First-principles data

a-In–Ga–Zn–O with cation ratio In:Ga:Zn = 4:2:3, In atom (neighbours O at 2.11, 2.13, 2.14, 2.15 and 2.16 Å; nearest metal Zn at 3.03 Å; 3.25 Å from the defect) at an O vacancy (charge +1; the missing O was bonded to 1 In, 1 Ga and 1 Zn; nearest metals Ga at 1.7 Å, In at 2.0 Å, Zn at 2.3 Å, In at 3.2 Å and Zn at 3.4 Å) by LAK on r2SCAN geometries (remark: not checked against measurements; a learned potential made the glass; the isotropic part lacks core polarization; this form is never the stable one in HSE06) → isotropic hyperfine constant A_iso of ¹¹⁵In -27.8 MHz, weakest principal hyperfine coupling to the indium-115 nucleus -26.4 MHz, intermediate-magnitude principal value of the ¹¹⁵In hyperfine tensor -27.5 MHz, ¹¹⁵In hyperfine interaction along the principal axis of strongest coupling -29.4 MHz
non-crystalline Ga2O3, O atom (bonded to 3 Ga; 3.84 Å from the defect) at an O vacancy holding two H (charge +2; as one H on metal and a hydroxyl; the missing O was bonded to 4 Ga; nearest metals Ga at 1.8 Å, Ga at 2.1 Å, Ga at 2.2 Å, Ga at 2.4 Å and Ga at 3.3 Å) by HSE06 on r2SCAN geometries (remark: such values missed their lab check; a learned potential made the glass) → nuclear quadrupole coupling constant C_Q of ¹⁷O 4.55 MHz
pair of neutral Sc and Hg atoms in vacuum, vs. Ecm, classical scattering on the repulsive part of V(r), lowest state found by scalar-relativistic MP2 (remark: not checked against measurements) → momentum transfer cross-section σmt at a collision energy of 100 eV 4.65 Å²
Pca2_1 ZrO2:(La,Al) with 3.12% La and 3.12% Al on the cation sublattice and 1.56% charge-compensating V_O on the O sublattice, zero external stress, random alloy modelled by one Zr30LaAlO63 SQS by GGA-PBEsol (remark: not checked against measurements) → VRH bulk modulus 185 GPa, VRH shear modulus 95 GPa
titanium diarsenide (space group #58), relaxed using the r2SCAN functional, c the shortest axis and b the longest by LAK + Boltzmann transport with a constant mean free path (remark: not checked against measurements) → orbital MR (B ⊥ I, Bλ = 100 T nm, three-axis average) 2.6 %, orbital MR (B ⊥ I, Bλ = 1000 T nm, three-axis average) 76 %, orbital contribution to the longitudinal magnetoresistance at Bλ = 100 T nm, averaged over x, y and z 0.97 %, orbital contribution to the longitudinal magnetoresistance at Bλ = 1000 T nm, averaged over x, y and z 16 %
H-containing amorphous SiOCN (11 at.% H, simulated as Si40O40N18C10H14), reaction Si-C + H2 → Si-H + H-C of one molecule with one Si-C bond, at one 1.99 Å bond picked for a low transition state, with the attacked Si bonded to 2 O, 1 N and 1 C, and the leaving C to 4 Si at angles of 101°, 109° and 119° to the bond by r2SCAN+rVV10 (remark: this method missed its lab check on reaction energies; the glass is a bond-switching model) → ΔG_rxn (25 °C, each gas at 1 bar) 0.47 eV, ΔG_rxn (400 °C, each gas at 1 bar) 1.00 eV, ΔG_rxn (900 °C, each gas at 1 bar) 1.71 eV
Al/Ir-terminated IrAl(110) with one Al atom 4.4 Å below the surface replaced by Mo by rev-vdW-DF2 → h_Mo above the clean-surface top atomic plane -4.30 angstrom, off-site displacement of Mo 0.10 angstrom, distance between Mo and the closest Ir atom 2.55 angstrom, distance between Mo and the closest Al atom 2.99 angstrom, Bader effective charge of Mo 1.01 e, maximum atomic displacement d_max in the host 0.14 angstrom
the gas-phase dissociative ionization e⁻ + Ru(EtCp)Et(CO)2 → RuEt(CO)2 + EtCp⁺ + 2 e⁻ by ωB97M-V//ωB97X-D3(BJ) (remark: not checked against measurements; a ground state's spin is unsure) → 0 K thermochemical threshold energy 11.67 eV
CuAl (space group #12), off-center Cl on Al's site, crystallographic position 2d, occupied by Al in the ideal crystal, for the cell choice having β = 125° by r²SCAN (remark: not checked against measurements) → formation energy above that of the most favorable Cl site, at the Cu-rich extreme where the formation energy of a native defect falls to zero 0.46 eV, formation energy above that of the most favorable Cl site, at the Al-rich extreme where the formation energy of a native defect falls to zero 1.07 eV, formation energy relative to the most stable Cl site, at the midpoint of the chemical potential range 0.61 eV
Laves phase CsBi2 (space group #227), geometry optimized at the r²SCAN level by r2SCAN + Boltzmann transport with a constant mean free path (remark: this method missed its lab check; without dispersion, so weakly bound layers or chains may lie too far apart; the bands' parts of the mean Hall coefficient nearly cancel, so unequal scattering could change even its sign) → normal Hall coefficient at 295 K (low field, negative for n-type conduction) -0.423 ×10⁻¹⁰ m³/C
gaseous Al(tBu), name: (tert-butyl)aluminium by ωB97M-V without VV10//ωB97X-D3(BJ) → dipole moment 0.35 D
gas-phase reaction Ti(N(CH3)2)3Cp → Ti(CH3NCH2)(N(CH3)2)Cp + HN(CH3)2 by rev-vdW-DF2//PBE0-D3(BJ) (remark: not checked against measurements) → heat of reaction, ΔH, at 298 K 159.6 kJ mol⁻¹